First-principles data

delafossite silver aluminate (#166), (0001) biaxial strain, ε = -0.8% | r2SCAN meta-GGA | strain energy per atom 1.933 meV/atom | half-trace of the in-plane stress tensor (compression negative) -3.279 GPa
AgAuCl6 (#148), (0001) biaxial strain, ε = -0.5% | PBEsol+D3(BJ)-ATM | strain energy per atom 0.099 meV/atom | half-trace of the in-plane stress tensor (compression negative) -0.144 GPa
AlIrTiMg (#216), (001) biaxial strain, ε = +1.6% | MACE-MPA-0 (machine-learned potential) | strain energy per atom 3.352 meV/atom | half-trace of the in-plane stress tensor (compression negative) 2.247 GPa
SnIn2CaO6 (#146), (10-10) in-plane biaxial strain of +1.5%, no out-of-plane cell relaxation | MACE-MPA-0 (machine-learned potential) | strain energy per atom 5.390 meV/atom | half-trace of the in-plane stress tensor (compression negative) 4.108 GPa
gallium(II) sulfide (GaS) (#166), ε_[11-20] = -2%, uniaxial | MACE-MPA-0+D3(BJ) (machine-learned potential) | strain energy per atom 2.914 meV/atom | σ (uniaxial, tension positive) -2.154 GPa
SnPb3SeTe3 (#123), (001) in-plane biaxial strain of +3%, no out-of-plane cell relaxation | SCAN | strain energy per atom 21.23 meV/atom | half-trace of the in-plane stress tensor (compression negative) 3.160 GPa
NiSrSi (#129), (001) biaxial strain, ε = -1% | CHGNet 0.3.0 (machine-learned potential) (remark: doubtful: it relaxed to a cell whose proportions differ from the given one's by over 8%) | strain energy per atom 0.694 meV/atom | half-trace of the in-plane stress tensor (compression negative) -0.517 GPa
AgTlSe (Pnma), -2.4% biaxial strain in the (010) plane, other dimensions held | DFT (PBEsol) | strain energy per atom 10.06 meV/atom | half-trace of the in-plane stress tensor (compression negative) -3.066 GPa
InMgBr2Cl (#123), ε_[110] = +1%, uniaxial | DFT-LDA | strain energy per atom 0.292 meV/atom | σ (uniaxial, tension positive) 0.410 GPa
Zn2SSe (#156), ε_[0001] = +1.5%, uniaxial | Stillinger-Weber (force field) | strain energy per atom 1.697 meV/atom | σ (uniaxial, tension positive) 1.763 GPa
Y2TeSeF2 (#12), (010) biaxial strain, ε = -0.5% | DFT (PBEsol) | strain energy per atom 0.469 meV/atom | half-trace of the in-plane stress tensor (compression negative) -0.686 GPa
InScY2N4 (#99), (001) biaxial strain, ε = -2% | PET-MAD-S 1.6 (machine-learned potential) | strain energy per atom 11.78 meV/atom | half-trace of the in-plane stress tensor (compression negative) -7.265 GPa
LaYO3 (P-3m1), +1% uniaxial strain along [0001] | r2SCAN meta-GGA | strain energy per atom 0.430 meV/atom | σ (uniaxial, tension positive) 1.103 GPa
MoV6 (#148), (0001) biaxial strain, ε = +3% | MACE-MPA-0 (machine-learned potential) | strain energy per atom 9.786 meV/atom | half-trace of the in-plane stress tensor (compression negative) 3.659 GPa
Bi2Ni (#12), ε_[001] = +1.6%, uniaxial | PET-OMat-S (machine-learned potential) | strain energy per atom 1.118 meV/atom | σ (uniaxial, tension positive) 0.907 GPa
AlIn2ScN4 (#160), (0001) biaxial strain, ε = +1% | PET-MAD-S 1.6+D3(BJ) (machine-learned potential) | strain energy per atom 3.388 meV/atom | half-trace of the in-plane stress tensor (compression negative) 4.821 GPa
Cd3HgO4 (#47), ε_[010] = +1.5%, uniaxial | PET-OMat-S (machine-learned potential) | strain energy per atom 0.715 meV/atom | σ (uniaxial, tension positive) 1.085 GPa
ZrAg3KSe4 (#215), ε_[110] = -0.8%, uniaxial | PET-OMat-S (machine-learned potential) | strain energy per atom -0.010 meV/atom | σ (uniaxial, tension positive) -0.022 GPa
titanium orthosilicate (TiSiO4) (#65), +4.5% shear deformation between [010] and [001] | BLYP | strain energy per atom 6.723 meV/atom | τ_shear 4.923 GPa
rhombohedral aluminum carbide (#166), (10-10) in-plane biaxial strain of -3%, no out-of-plane cell relaxation | PET-MAD-S 1.6 (machine-learned potential) | strain energy per atom 25.10 meV/atom | half-trace of the in-plane stress tensor (compression negative) -12.34 GPa
wurtzite-stannite CdCu2SiS4, ε_[010] = -0.75%, uniaxial | DFT (PBEsol) | strain energy per atom 0.271 meV/atom | σ (uniaxial, tension positive) -0.620 GPa
1T-SnSe2 (P-3m1), +2.25% uniaxial strain along [1-100], other dimensions held | r2SCAN+D3(BJ) | strain energy per atom 4.411 meV/atom | σ (uniaxial, tension positive) 2.333 GPa
PbSnSSe (R3m), +1.6% uniaxial strain along [1-100], other dimensions held | CHGNet 0.3.0 (machine-learned potential) | strain energy per atom 0.950 meV/atom | σ (uniaxial, tension positive) 0.639 GPa
orthorhombic tridymite (silica) (#20), ε_[100] = -0.8%, uniaxial | DFT (PBEsol) | strain energy per atom 0.150 meV/atom | σ (uniaxial, tension positive) -0.376 GPa
Pb2Cd2S3Te (Pm), +1.5% uniaxial strain along [010] | DFT-LDA | strain energy per atom 0.747 meV/atom | σ (uniaxial, tension positive) 0.559 GPa
CdLi2I4 (#111), (001) biaxial strain, ε = -1.2% | DFT-LDA | strain energy per atom 0.441 meV/atom | half-trace of the in-plane stress tensor (compression negative) -0.188 GPa
tetragonal lead titanate, (110) biaxial strain, ε = +2% | DFT (PBEsol) | strain energy per atom 5.755 meV/atom | half-trace of the in-plane stress tensor (compression negative) 3.513 GPa
Sn3GeS2Se6 (P3m1), +1.2% uniaxial strain along [1-100] | SevenNet-0+D3(BJ) (machine-learned potential) | strain energy per atom 0.739 meV/atom | σ (uniaxial, tension positive) 0.818 GPa
stannite-type ZnCu2GeTe4, [100] axis strained by +1.5%, remaining dimensions unchanged | PET-MAD-S 1.6 (machine-learned potential) | strain energy per atom 1.302 meV/atom | σ (uniaxial, tension positive) 1.026 GPa
A15 AuV3 (#223), (001) biaxial strain, ε = -2.4% | DFT (PBEsol) | strain energy per atom 21.70 meV/atom | half-trace of the in-plane stress tensor (compression negative) -11.28 GPa
GeSi2 (#156), ε_[0001] = -2.4%, uniaxial | MS1 | strain energy per atom 8.130 meV/atom | σ (uniaxial, tension positive) -5.027 GPa
AlCdSbSe (#160), (0001) biaxial strain, ε = -3% | MS2 | strain energy per atom 17.77 meV/atom | half-trace of the in-plane stress tensor (compression negative) -3.376 GPa